ε-W₂C(11-20) surface, 5.2 Å film by r2SCAN+SOC (remark: doubtful: it includes the strain energy of another functional's geometry) → surface energy per unit area 3.35 J m⁻²
Sb3AsS6 (P21/m), sheet, 1 layer by rVV10 → cleavage energy 0.55 J m⁻²
Hf2Mn3Ge (P63/mmc) by SOGGA → mean density of states in a window of roughly ±0.4 eV centred on E_F 1.070 states/eV per atom, degree of spin polarisation around E_F 30.13 %, largest local spin magnetic moment μ_spin 0.451 μ_B
Ru5Rh7 (P2/m), neutral Ru vacancy (next to 6 Rh and 6 Ru), 24-atom cell by GGA-PBEsol → mean density of states in a window of roughly ±0.4 eV centred on E_F 1.150 states/eV per atom